{"formula": "CsAlSeS", "sg": "Ama2", "xc": "PBEsol", "remark": "doubtful", "hole mass (harmonic mean over directions) [m_e]": 2.398}
{"formula": "Cs2CaCd2Te4", "sg": "C2/m", "xc": "r2SCAN+D3(BJ)-ATM", "hole mass (harmonic mean over directions) [m_e]": 0.582}
{"formula": "SrCaCdS3", "sg": "C2/c", "xc": "rev-vdW-DF2", "hole mass (harmonic mean over directions) [m_e]": 0.730}
{"formula": "KLi2Sb", "sg": "R-3m", "xc": "TASK", "hole mass (harmonic mean over directions) [m_e]": 0.425}
{"formula": "LaAlPAs", "sg": "Cm", "xc": "r2SCAN", "hole mass (harmonic mean over directions) [m_e]": 0.643}
{"formula": "PtSiS3", "sg": "C2/m", "xc": "LDA", "hole mass (harmonic mean over directions) [m_e]": 0.971}
{"formula": "In2B2AsP3", "sg": "Pm", "xc": "r2SCAN", "remark": "doubtful: the gap is so narrow that the bands may be inverted", "hole mass (harmonic mean over directions) [m_e]": 0.316}
{"formula": "CsLiSnBr4Cl2", "sg": "C2", "xc": "r2SCAN+D3(BJ)", "remark": "doubtful", "hole mass (harmonic mean over directions) [m_e]": 3.545}
{"formula": "NaGeP", "sg": "R3m", "xc": "r2SCAN+rVV10", "hole mass (harmonic mean over directions) [m_e]": 0.441}
{"formula": "CaAg2S2", "sg": "I41/amd", "xc": "PBEsol", "remark": "doubtful", "hole mass (harmonic mean over directions) [m_e]": 0.325}
{"formula": "K2ScSbTe2S2", "sg": "P2/m", "xc": "r2SCAN", "remark": "doubtful", "hole mass (harmonic mean over directions) [m_e]": 0.479}
{"formula": "Al2Ga2AsSb3", "sg": "Pmm2", "xc": "PBEsol", "remark": "doubtful: the gap is so narrow that the bands may be inverted", "hole mass (harmonic mean over directions) [m_e]": 0.094}